Simulation summary

compound, symmetry, theory, result
Ge6SSeTe4, P-3m1, revTPSS, calculated lowest direct band-gap energy E_dir 0.321 eV
orthorhombic SnCdAg₂SSe₃, "Amm2, orthorhombic", PET-OMAD-S (machine-learned potential), Hill shear modulus 11.13 GPa; Young's modulus E in the Hill approximation 31.07 GPa; max. Γ phonon freq. (computed cell) 310.0 cm^-1; energy relative to the Cm ordering 49.23 meV/atom; VRH Poisson's ratio 0.396; polycrystalline P-wave velocity 3.387 km s⁻¹